Computed values

Q: What does r²SCAN give for CuInGaO<sub>4</sub> (P2<sub>1</sub>/m, monoclinic)?
A: The bulk modulus B<sub>0</sub> is 174 GPa.

Q: What does a learned potential, on slabs that it relaxed and DFT didn't give for Sc<sub>3</sub>In<sub>2</sub>N<sub>2</sub> (R-3m, rhombohedral)?
A: The average surface energy of the equilibrium crystal shape from slabs relaxed with a machine-learned potential rather than DFT is 1.06 J/m², the percentage area of the dominant form in the equilibrium habit, from slabs optimised with a machine-learned interatomic potential and not DFT is 66 %, the Wulff shape flatness (MLIP-relaxed slabs, no DFT relaxation) is 1.47, the equilibrium morphology elongation (slabs optimised with an ML potential, not with DFT) is 1 and the Wulff shape sphericity (MLIP-relaxed slabs, no DFT relaxation) is 0.84.

Task: estimate the r²SCAN+rVV10 result for CsHf<sub>2</sub>GeTe<sub>2</sub> (P6<sub>3</sub>/mmc, hexagonal).
Answer: bulk modulus B<sub>0</sub> 57 GPa

Task: estimate the r²SCAN+U result for NiNb<sub>7</sub>V<sub>7</sub>AsO<sub>32</sub> (P1, triclinic).
Answer: G-modulus 105 GPa and E 272 GPa

Q: What does r²SCAN give for MnNb35N18 (Cm)?
A: The bulk modulus B<sub>0</sub> is 263 GPa.

Task: estimate the r²SCAN result for Y<sub>2</sub>RuAl (Fm-3m, cubic).
Answer: E<sub>f</sub> -0.37 eV atom⁻¹

Q: What does r²SCAN give for Li<sub>2</sub>B<sub>3</sub>C<sub>3</sub> (P6<sub>3</sub>/mcm, hexagonal)?
A: The E<sub>f</sub> is -0.24 eV atom⁻¹.

Q: What does r²SCAN give for BeAl<sub>2</sub>SiN<sub>4</sub> (Pc, monoclinic)?
A: The E<sub>f</sub> is -1.50 eV atom⁻¹.

Task: estimate the r²SCAN result for the (102) surface plane of YThSi<sub>2</sub> (P2<sub>1</sub>/m, monoclinic).
Answer: vacuum work function 3.59 eV

Task: estimate the G0W0@r²SCAN result for Sn2Mg6NaK2RbO12 (#12).
Answer: calculated G0W0 band gap 6.15 eV

Task: estimate the r²SCAN+rVV10 result for the (10-11) surface plane of CdAs<sub>2</sub>O<sub>6</sub> (P-31m, trigonal).
Answer: depth of the valence band maximum below the vacuum level in semilocal DFT 8.51 eV and depth of the conduction band minimum below the vacuum level in semilocal DFT 5.43 eV

Q: What does r²SCAN+U+rVV10 give for MnH4P2O6 (#15)?
A: The E<sub>exf</sub> is 12.5 meV Å⁻².